Computed values

| Compound | Space group | Case | Theory | Remark | Result |
|---|---|---|---|---|---|
| scandium trialuminide | Pm-3m | Zn impurity, rich limits from the elemental reference phases or the onset of spontaneous vacancy formation, neglecting secondary compound phases | PBEsol on r2SCAN geometries | the same calculation in r2SCAN missed its lab check | equilibrium activation energy of diffusion by Al vacancies, from its most stable site (Al-rich) 2.62 eV; equilibrium activation energy of diffusion by Al vacancies, from its most stable site (Sc-rich) 1.99 eV |
| O<sub>3</sub>(ads) on surface-fluorinated monoclinic-phase HfO<sub>2</sub>(-111) with 18.3 F per 100 Å² | - | undissociated, 0.76 molecules/nm² | rev-vdW-DF2//r2SCAN+rVV10 | not checked against measurements; the surface is metastable, as it has a lower form | adsorption energy (negative if bound) -0.30 eV |
| amorphous In2O3 | - | O atom (bonded to 3 In at 2.02 to 2.05 Å), defect-free, quenched sample 2 | HSE06 on r2SCAN geometries | such values missed their lab check; a learned potential made the glass | quadrupole coupling C_Q of ¹⁷O 5.77 MHz |
| OSG network (SiCOH) of composition Si<sub>32</sub>C<sub>16</sub>O<sub>48</sub>H<sub>32</sub> whose bridging units are 25% CH<sub>2</sub> | - | one Xe atom | r2SCAN+rVV10 | not checked against measurements; the glass is a bond-switching model | solution energy at the lowest site (from the free gas, negative if bound, median over 5 cells) -0.37 eV; solution energy at the lowest site with zero-point energy (from the free gas, negative if bound, median over 5 cells) -0.36 eV |
| the gas-phase dissociation In(CH2Ph)Cl2 → InCl2 + CH2Ph | - | - | r2SCAN-D4//ωB97X-D3(BJ) | not checked against measurements | bond dissociation energy at 0 K 1.87 eV |
| amorphous InGaZnO<sub>4</sub> | - | O atom (bonded to 3 In and 1 Ga; 3.47 Å from the defect) at interstitial H (charge +1; as a hydroxyl; nearest metals Ga at 2.3 Å, In at 2.6 Å, Ga at 2.6 Å, Zn at 2.7 Å and Ga at 2.9 Å) | LAK on r2SCAN geometries | such values missed their lab check; a learned potential made the glass | quadrupole coupling C_Q of ¹⁷O -1.61 MHz |
| the aqueous cleavage of the Sn-O bond of Sn(OH)3-OZn(OH)(H2O)2 (a cluster model of an oxide of In, Ga, Zn or Sn, such as IGZO or ITO) by HCl | - | 3 further explicit waters, etchant at 1 mol/L, its parts already together, a path on which the metal first binds the new group | B3LYP-D4/C-PCM | this method missed its lab check; the metal has fewer neighbors than in many solids, so may react far more easily than its film; the metal may hold too few waters; ωB97M-V's barriers on metals are below measured ones; forms with a further bridge, which can be much lower, were left out | Gibbs energy rise at 25 °C (between the two points that set ωB97M-V's barrier) 60.1 kJ/mol |
| monoclinic gallium oxide | - | As-for-O substitution (As<sub>O</sub>), at the O site with 4 Ga neighbors (average distance 2.01 Å), spin moment 1 μB in the +4 charge state and 0 μB in the +3 charge state | DD-r2SCAN | it has rearranged away from the named sites; one charge is never the lowest (negative U); an unsure charge correction; such values missed their lab check | relaxation energy (charge +4, from the geometry of charge +3) 1.70 eV; relaxation energy (charge +3, from the geometry of charge +4) 1.58 eV |